[DFT-r2SCAN] amorphous gallium zinc oxide with an atomic Ga:Zn ratio of 5:1, Ga atom (neighbours O at 1.82, 1.82, 1.86 and 1.93 Å; nearest metal Ga at 2.82 Å; 3.41 Å from the defect) at an O vacancy (charge +1; the missing O was bonded to 2 Ga and 2 Zn; nearest metals Ga at 2.0 Å, Ga at 2.1 Å, Zn at 2.5 Å, Zn at 2.7 Å and Ga at 3.1 Å) (remark: not checked against measurements; a learned potential made the glass; this method's Ga and In couplings were 30 to 70% too small in two measured radicals; the isotropic part lacks core polarization; this form is never the stable one in HSE06): ⁶⁹Ga Fermi-contact hyperfine constant = 99.0 MHz, ⁶⁹Ga hyperfine tensor principal component with the smallest absolute value = 96.0 MHz, ⁶⁹Ga HFC tensor principal value of intermediate magnitude = 96.0 MHz, ⁶⁹Ga HFC tensor principal value of greatest magnitude = 104 MHz
[HSE06 on r2SCAN geometries] amorphous form of Ga₂O₃, Ga atom (neighbours O at 1.83, 1.85, 1.86 and 1.88 Å; nearest metal Ga at 2.94 Å; 3.86 Å from the defect) at an O vacancy holding two H (charge +1; as one H on metal and a hydroxyl; the missing O was bonded to 3 Ga; nearest metals Ga at 1.9 Å, Ga at 1.9 Å, Ga at 2.5 Å, Ga at 3.3 Å and Ga at 3.5 Å) (remark: not checked against measurements; a learned potential made the glass; this method's Ga and In couplings were 30 to 70% too small in two measured radicals; the isotropic part lacks core polarization; this form is never the stable one in HSE06): ⁶⁹Ga Fermi-contact hyperfine constant = 100 MHz, ⁶⁹Ga hyperfine tensor principal component with the smallest absolute value = 96.0 MHz, ⁶⁹Ga HFC tensor principal value of intermediate magnitude = 96.0 MHz, ⁶⁹Ga HFC tensor principal value of greatest magnitude = 107 MHz
[DFT-r2SCAN] amorphous indium gallium oxide with an atomic In:Ga ratio of 2:1, metal with the most spin at an O vacancy (charge +1) (remark: not checked against measurements; a learned potential made the glass; this method's Ga and In couplings were 30 to 70% too small in two measured radicals; the isotropic part lacks core polarization; such forms are almost never the stable ones; most sites may ionize in a larger cell): isotropic ⁶⁹Ga hyperfine coupling (mean over 6 sites where that is Ga) = 1733 MHz, isotropic ⁶⁹Ga hyperfine coupling (lowest of 6 sites where that is Ga) = 1161 MHz, isotropic ⁶⁹Ga hyperfine coupling (highest of 6 sites where that is Ga) = 2562 MHz, scatter (1σ) of the isotropic ⁶⁹Ga hyperfine coupling (over 6 sites where that is Ga) = 546 MHz
[LAK on r2SCAN geometries] amorphous InGaZnO4 of low density (5.24 g/cm³), Ga atom (neighbours O at 1.82, 1.85 and 1.87 Å; nearest metal Zn at 2.81 Å; 1.49 Å from the defect) with the most spin in its sphere at an O vacancy (charge +1; the missing O was bonded to 1 In, 1 Ga and 1 Zn; nearest metals Ga at 1.5 Å, Zn at 2.0 Å, In at 2.4 Å, Zn at 3.0 Å and In at 3.6 Å) (remark: not checked against measurements; a learned potential made the glass; the isotropic part lacks core polarization; this form is never the stable one in HSE06): ⁶⁹Ga Fermi-contact hyperfine constant = 1552 MHz, ⁶⁹Ga hyperfine tensor principal component with the smallest absolute value = 1483 MHz, ⁶⁹Ga HFC tensor principal value of intermediate magnitude = 1484 MHz, ⁶⁹Ga HFC tensor principal value of greatest magnitude = 1688 MHz
[LAK on r2SCAN geometries] amorphous InGaZnO_x (In/Ga/Zn molar ratio 2/3/1), Ga atom (neighbours O at 1.85, 1.86, 1.89 and 2.07 Å; H at 1.84 Å; nearest metal Zn at 2.94 Å; 1.84 Å from the defect) at an O vacancy holding one H (charge 0; as H on metal; the missing O was bonded to 1 In and 2 Ga; nearest metals In at 1.8 Å, Ga at 1.9 Å, Ga at 2.4 Å, Zn at 2.8 Å and In at 3.0 Å) (remark: not checked against measurements; a learned potential made the glass; the isotropic part lacks core polarization; this form is never the stable one in HSE06): ⁶⁹Ga Fermi-contact hyperfine constant = 168 MHz, ⁶⁹Ga hyperfine tensor principal component with the smallest absolute value = 148 MHz, ⁶⁹Ga HFC tensor principal value of intermediate magnitude = 153 MHz, ⁶⁹Ga HFC tensor principal value of greatest magnitude = 202 MHz
[HSE06 on r2SCAN geometries] amorphous InGaZnO_x (In/Ga/Zn molar ratio 1/3/2), Ga atom (neighbours O at 1.83, 1.85, 1.86 and 1.92 Å; nearest metal Zn at 3.08 Å; 4.72 Å from the defect) at an O vacancy (charge +1; the missing O was bonded to 2 In and 1 Ga; nearest metals In at 1.6 Å, In at 2.3 Å, Ga at 2.8 Å, Zn at 3.3 Å and Ga at 3.4 Å) (remark: not checked against measurements; a learned potential made the glass; this method's Ga and In couplings were 30 to 70% too small in two measured radicals; the isotropic part lacks core polarization; this form is never the stable one in HSE06): ⁶⁹Ga Fermi-contact hyperfine constant = 42.1 MHz, ⁶⁹Ga hyperfine tensor principal component with the smallest absolute value = 40.2 MHz, ⁶⁹Ga HFC tensor principal value of intermediate magnitude = 40.4 MHz, ⁶⁹Ga HFC tensor principal value of greatest magnitude = 45.7 MHz
[HSE06 on r2SCAN geometries] amorphous indium gallium oxide with an atomic In:Ga ratio of 1:5, Ga atom (neighbours O at 1.76, 1.83, 1.85 and 1.90 Å; nearest metal Ga at 2.97 Å; 4.24 Å from the defect) at an O vacancy (charge +1; the missing O was bonded to 1 In and 2 Ga; nearest metals Ga at 2.1 Å, In at 2.1 Å, Ga at 2.6 Å, Ga at 2.9 Å and Ga at 3.4 Å) (remark: not checked against measurements; a learned potential made the glass; it may ionize in a larger cell; this method's Ga and In couplings were 30 to 70% too small in two measured radicals; the isotropic part lacks core polarization; this form is never the stable one in HSE06): ⁶⁹Ga Fermi-contact hyperfine constant = 160 MHz, ⁶⁹Ga hyperfine tensor principal component with the smallest absolute value = 154 MHz, ⁶⁹Ga HFC tensor principal value of intermediate magnitude = 155 MHz, ⁶⁹Ga HFC tensor principal value of greatest magnitude = 171 MHz
[LAK on r2SCAN geometries] amorphous gallium zinc oxide with an atomic Ga:Zn ratio of 1:1, Ga atom (neighbours O at 1.84, 1.84, 1.85 and 1.95 Å; H at 1.96 Å; nearest metal Zn at 2.84 Å; 1.96 Å from the defect) at an O vacancy holding one H (charge 0; as H on metal; the missing O was bonded to 1 Ga and 2 Zn; nearest metals Ga at 1.6 Å, Zn at 1.7 Å, Zn at 2.3 Å, Ga at 3.2 Å and Ga at 3.4 Å) (remark: not checked against measurements; a learned potential made the glass; the isotropic part lacks core polarization; this form is never the stable one in HSE06): ⁶⁹Ga Fermi-contact hyperfine constant = -20.4 MHz, ⁶⁹Ga hyperfine tensor principal component with the smallest absolute value = -16.1 MHz, ⁶⁹Ga HFC tensor principal value of intermediate magnitude = -22.2 MHz, ⁶⁹Ga HFC tensor principal value of greatest magnitude = -23.1 MHz
[DFT-r2SCAN] amorphous InGaZnO_x (In/Ga/Zn molar ratio 1/1/4), Ga atom (neighbours O at 1.82, 1.84, 1.87 and 1.93 Å; nearest metal Zn at 2.98 Å; 4.17 Å from the defect) at an O vacancy (charge +1; the missing O was bonded to 1 In, 1 Ga and 1 Zn; nearest metals Ga at 1.7 Å, In at 2.1 Å, Zn at 2.4 Å, In at 3.5 Å and In at 3.5 Å) (remark: not checked against measurements; a learned potential made the glass; it may ionize in a larger cell; this method's Ga and In couplings were 30 to 70% too small in two measured radicals; the isotropic part lacks core polarization; this form is never the stable one in HSE06): ⁶⁹Ga Fermi-contact hyperfine constant = 62.2 MHz, ⁶⁹Ga hyperfine tensor principal component with the smallest absolute value = 59.7 MHz, ⁶⁹Ga HFC tensor principal value of intermediate magnitude = 59.8 MHz, ⁶⁹Ga HFC tensor principal value of greatest magnitude = 67.0 MHz
[LAK on r2SCAN geometries] amorphous In-Ga-Zn oxide (In:Ga:Zn = 1:3:6), Ga atom (neighbours O at 1.85, 1.88, 1.92 and 2.02 Å; H at 1.85 Å; nearest metal Zn at 2.86 Å; 1.85 Å from the defect) at an O vacancy holding one H (charge 0; as H on metal; the missing O was bonded to 1 In, 1 Ga and 2 Zn; nearest metals Zn at 1.7 Å, Zn at 1.9 Å, Ga at 2.2 Å, In at 2.3 Å and Zn at 2.8 Å) (remark: not checked against measurements; a learned potential made the glass; it may ionize in a larger cell; the isotropic part lacks core polarization; this form is never the stable one in HSE06): ⁶⁹Ga Fermi-contact hyperfine constant = 212 MHz, ⁶⁹Ga hyperfine tensor principal component with the smallest absolute value = 197 MHz, ⁶⁹Ga HFC tensor principal value of intermediate magnitude = 198 MHz, ⁶⁹Ga HFC tensor principal value of greatest magnitude = 241 MHz
[HSE06 on r2SCAN geometries] amorphous InGaZnO_x (In/Ga/Zn molar ratio 1/4/1), Ga atom (neighbours O at 1.83, 1.88, 1.89 and 1.90 Å; nearest metal Zn at 2.94 Å; 2.71 Å from the defect) at interstitial H (charge 0; as H on metal; nearest metals Zn at 1.7 Å, Ga at 2.1 Å, Ga at 2.6 Å, Ga at 2.7 Å and Ga at 3.1 Å) (remark: a learned potential made the glass; this method's Ga and In couplings were 30 to 70% too small in two measured radicals; the isotropic part lacks core polarization; this form is never the stable one in HSE06): ⁶⁹Ga Fermi-contact hyperfine constant = -24.0 MHz, ⁶⁹Ga hyperfine tensor principal component with the smallest absolute value = -23.4 MHz, ⁶⁹Ga HFC tensor principal value of intermediate magnitude = -23.8 MHz, ⁶⁹Ga HFC tensor principal value of greatest magnitude = -24.7 MHz
[LAK on r2SCAN geometries] amorphous indium gallium oxide with an atomic In:Ga ratio of 1:2, Ga atom (neighbours O at 1.89, 1.91, 1.92, 1.95 and 1.96 Å; nearest metal Ga at 2.93 Å; 4.8 Å from the defect) at an O vacancy (charge +1; the missing O was bonded to 1 In and 3 Ga; nearest metals Ga at 1.8 Å, Ga at 1.8 Å, Ga at 2.3 Å, In at 2.8 Å and Ga at 3.1 Å) (remark: not checked against measurements; a learned potential made the glass; the isotropic part lacks core polarization; this form is never the stable one in HSE06): ⁶⁹Ga Fermi-contact hyperfine constant = 41.1 MHz, ⁶⁹Ga hyperfine tensor principal component with the smallest absolute value = 39.0 MHz, ⁶⁹Ga HFC tensor principal value of intermediate magnitude = 39.2 MHz, ⁶⁹Ga HFC tensor principal value of greatest magnitude = 45.2 MHz
[LAK on r2SCAN geometries] amorphous InGaZnO_x (In/Ga/Zn molar ratio 5/1/6), Ga atom (neighbours O at 1.80, 1.82 and 1.86 Å; nearest metal Zn at 2.91 Å; 1.6 Å from the defect) with the most spin in its sphere at an O vacancy (charge +1; the missing O was bonded to 1 In, 1 Ga and 2 Zn; nearest metals Ga at 1.6 Å, In at 2.1 Å, Zn at 2.2 Å, Zn at 2.9 Å and Zn at 2.9 Å) (remark: not checked against measurements; a learned potential made the glass; it may ionize in a larger cell; the isotropic part lacks core polarization; this form is never the stable one in HSE06): ⁶⁹Ga Fermi-contact hyperfine constant = 767 MHz, ⁶⁹Ga hyperfine tensor principal component with the smallest absolute value = 711 MHz, ⁶⁹Ga HFC tensor principal value of intermediate magnitude = 712 MHz, ⁶⁹Ga HFC tensor principal value of greatest magnitude = 879 MHz
[LAK on r2SCAN geometries] amorphous gallium zinc oxide with an atomic Ga:Zn ratio of 1:5, Ga atom (neighbours O at 1.84, 1.85 and 1.87 Å; nearest metal Zn at 2.91 Å; 1.74 Å from the defect) with the most spin in its sphere at an O vacancy (charge +1; the missing O was bonded to 1 Ga and 3 Zn; nearest metals Ga at 1.7 Å, Zn at 1.9 Å, Zn at 2.5 Å, Zn at 2.7 Å and Ga at 3.2 Å) (remark: not checked against measurements; a learned potential made the glass; the isotropic part lacks core polarization; this form is never the stable one in HSE06): ⁶⁹Ga Fermi-contact hyperfine constant = 2098 MHz, ⁶⁹Ga hyperfine tensor principal component with the smallest absolute value = 2024 MHz, ⁶⁹Ga HFC tensor principal value of intermediate magnitude = 2025 MHz, ⁶⁹Ga HFC tensor principal value of greatest magnitude = 2244 MHz
[LAK on r2SCAN geometries] amorphous InGaZnO_x (In/Ga/Zn molar ratio 1/2/1), Ga atom (neighbours O at 1.84, 1.89, 1.94, 2.04 and 2.04 Å; nearest metal Zn at 2.83 Å; 4.02 Å from the defect) at an O vacancy holding one H (charge 0; as H on metal; the missing O was bonded to 2 Ga and 1 Zn; nearest metals Ga at 1.6 Å, Zn at 2.1 Å, Ga at 2.3 Å, Ga at 3.1 Å and Zn at 3.1 Å) (remark: not checked against measurements; a learned potential made the glass; the isotropic part lacks core polarization; this form is never the stable one in HSE06): ⁶⁹Ga Fermi-contact hyperfine constant = 23.5 MHz, ⁶⁹Ga hyperfine tensor principal component with the smallest absolute value = 21.0 MHz, ⁶⁹Ga HFC tensor principal value of intermediate magnitude = 21.6 MHz, ⁶⁹Ga HFC tensor principal value of greatest magnitude = 27.8 MHz
[HSE06 on r2SCAN geometries] amorphous gallium zinc oxide with an atomic Ga:Zn ratio of 1:2, Ga atom (neighbours O at 1.87, 1.88, 2.08 and 2.09 Å; nearest metal Zn at 2.85 Å; 1.94 Å from the defect) with the most spin in its sphere at an O vacancy (charge +1; the missing O was bonded to 1 Ga and 3 Zn; nearest metals Ga at 1.9 Å, Zn at 2.2 Å, Zn at 2.3 Å, Zn at 2.5 Å and Zn at 3.5 Å) (remark: not checked against measurements; a learned potential made the glass; it may ionize in a larger cell; this method's Ga and In couplings were 30 to 70% too small in two measured radicals; the isotropic part lacks core polarization; this form is never the stable one in HSE06): ⁶⁹Ga Fermi-contact hyperfine constant = 2682 MHz, ⁶⁹Ga hyperfine tensor principal component with the smallest absolute value = 2623 MHz, ⁶⁹Ga HFC tensor principal value of intermediate magnitude = 2626 MHz, ⁶⁹Ga HFC tensor principal value of greatest magnitude = 2797 MHz
[LAK on r2SCAN geometries] amorphous In-Ga oxide (In:Ga = 1:1), Ga atom (neighbours O at 1.86, 1.87 and 1.87 Å; nearest metal Ga at 2.80 Å; 1.91 Å from the defect) with the most spin in its sphere at an O vacancy (charge +1; the missing O was bonded to 1 In and 2 Ga; nearest metals Ga at 1.9 Å, Ga at 2.0 Å, In at 2.5 Å, In at 2.9 Å and Ga at 3.2 Å) (remark: not checked against measurements; a learned potential made the glass; it may ionize in a larger cell; the isotropic part lacks core polarization; this form is never the stable one in HSE06): ⁶⁹Ga Fermi-contact hyperfine constant = 1359 MHz, ⁶⁹Ga hyperfine tensor principal component with the smallest absolute value = 1294 MHz, ⁶⁹Ga HFC tensor principal value of intermediate magnitude = 1301 MHz, ⁶⁹Ga HFC tensor principal value of greatest magnitude = 1480 MHz
[DFT-r2SCAN] amorphous gallium zinc oxide with an atomic Ga:Zn ratio of 2:1, Ga atom (neighbours O at 1.85, 1.88 and 1.89 Å; nearest metal Ga at 3.04 Å; 1.84 Å from the defect) with the most spin in its sphere at an O vacancy holding one H (charge 0; as H on metal; the missing O was bonded to 2 Ga and 1 Zn; nearest metals Ga at 1.8 Å, Ga at 2.1 Å, Zn at 2.4 Å, Ga at 3.6 Å and Ga at 3.6 Å) (remark: not checked against measurements; a learned potential made the glass; it may ionize in a larger cell; this method's Ga and In couplings were 30 to 70% too small in two measured radicals; the isotropic part lacks core polarization; this form is never the stable one in HSE06): ⁶⁹Ga Fermi-contact hyperfine constant = 3691 MHz, ⁶⁹Ga hyperfine tensor principal component with the smallest absolute value = 3621 MHz, ⁶⁹Ga HFC tensor principal value of intermediate magnitude = 3622 MHz, ⁶⁹Ga HFC tensor principal value of greatest magnitude = 3832 MHz
[DFT-r2SCAN] amorphous In-Ga oxide (In:Ga = 3:1), Ga atom (neighbours O at 1.85, 1.86 and 1.92 Å; nearest metal In at 3.16 Å; 1.8 Å from the defect) with the most spin in its sphere at an O vacancy (charge +1; the missing O was bonded to 2 In and 1 Ga; nearest metals Ga at 1.8 Å, In at 2.5 Å, In at 2.6 Å, Ga at 2.9 Å and In at 3.6 Å) (remark: not checked against measurements; a learned potential made the glass; it may ionize in a larger cell; this method's Ga and In couplings were 30 to 70% too small in two measured radicals; the isotropic part lacks core polarization; this form is never the stable one in HSE06): ⁶⁹Ga Fermi-contact hyperfine constant = 2199 MHz, ⁶⁹Ga hyperfine tensor principal component with the smallest absolute value = 2129 MHz, ⁶⁹Ga HFC tensor principal value of intermediate magnitude = 2131 MHz, ⁶⁹Ga HFC tensor principal value of greatest magnitude = 2338 MHz
[LAK on r2SCAN geometries] amorphous InGaZnO_x (In/Ga/Zn molar ratio 2/1/2), Ga atom (neighbours O at 1.83, 1.85 and 1.88 Å; nearest metal Zn at 2.83 Å; 1.68 Å from the defect) with the most spin in its sphere at an O vacancy (charge +1; the missing O was bonded to 1 In, 1 Ga and 1 Zn; nearest metals Ga at 1.7 Å, Zn at 2.0 Å, In at 2.1 Å, In at 3.3 Å and Zn at 3.4 Å) (remark: not checked against measurements; a learned potential made the glass; the structure isn't a minimum in HSE06; the isotropic part lacks core polarization; this form is never the stable one in HSE06): ⁶⁹Ga Fermi-contact hyperfine constant = 1168 MHz, ⁶⁹Ga hyperfine tensor principal component with the smallest absolute value = 1110 MHz, ⁶⁹Ga HFC tensor principal value of intermediate magnitude = 1111 MHz, ⁶⁹Ga HFC tensor principal value of greatest magnitude = 1284 MHz